Simulation summary

r2SCAN+U+rVV10 run on CrCoCl6 in R3, no. 146 finished: magnetic moment per atom = 0.4 μB/atom
r²SCAN run on AlNaS2 in I-42d, no. 122 finished: crystallographic density Dx = 2.10 g cm⁻³, formation energy with respect to competing phases = -56 meV/atom, energy of cohesion = 4.07 eV/atom
the study of a defect (r2SCAN, against HSE06's band edges) run on LiLa3SiS7 in P63, P on S's site finished: mid-gap defect formation energy in the most favourable chemical-potential limit = 1.08 eV, acceptor PL peak energy = 1.23 eV, classical carrier capture barrier ΔEb = 0.62 eV
r²SCAN run on SrZrN2 in R-3m finished: magnetic moment per atom = 0.0 μB/atom
r2SCAN+U run on V2SiO5 in Fddd finished: bulk modulus B = 200 GPa
r2SCAN+rVV10 run on AuGaF8 in P-1, (001) surface finished: semilocal ionisation potential IP = E_vac − EV = 10.11 eV, semilocal electron affinity χ = E_vac − EC = 8.20 eV
r²SCAN run on InTe in C2/m finished: magnetic moment per atom = 0.0 μB/atom
HSE06 run on Cu2SiSe3 in Cc, no. 9 finished: calculated band gap = 1.0 eV
r2SCAN+rVV10 run on potassium diselenide (K2Se2) in P-62m, no. 189 finished: G = 10 GPa, modulus of elasticity = 25 GPa
r2SCAN+rVV10 run on TaRb3Te4 in I-43m, no. 217 finished: magnetic moment per atom = 0.0 μB/atom
r²SCAN run on Nd2Si3O9 in P63/mcm, no. 193 finished: volume = 14 Å^3/atom
HSE06 run on B2AsP in P-4m2, no. 115 finished: volume = 13 Å^3/atom